When Pt$_{2}$Pd$_{2}$GeSi$_{3}$ in Pm, monoclinic is calculated with DFT (PBEsol), the ρ is 10.47 g cm⁻³, the average distance from each atom to its closest neighbor is 2.437 Å, the cell parameter a is 5.595 Å, the cell length b is 3.572 Å, the c-axis length is 6.030 Å and the ∠(a, c) of the conventional cell is 90.04 deg.

When Si$_{2}$Bi$_{2}$O in I4/mmm, tetragonal is calculated with DFT (PBE), the ρ is 5.310 g cm⁻³, the average distance from each atom to its closest neighbor is 2.136 Å, the cell parameter a is 5.359 Å, the c-axis length is 10.67 Å and the average distance from the Bi site to its 4 nearest neighbors is 2.867 Å.

We ran DFT (PBEsol) on KAlZr$_{2}$O$_{6}$ in P4/mmm, tetragonal and found that its ρ is 4.277 g cm⁻³, its average distance from each atom to its closest neighbor is 2.167 Å, its cell parameter a is 4.061 Å, its c-axis length is 8.111 Å and its average distance from the Al site to its 12 nearest neighbors is 2.671 Å.

When Al2InGaO6 in P-3m1 is calculated with DFT-LDA, the ρ is 5.549 g cm⁻³, the average distance from each atom to its closest neighbor is 1.900 Å, the cell parameter a is 3.139 Å, the c-axis length is 11.73 Å and the average distance from the Al site to its 5 nearest neighbors is 1.844 Å.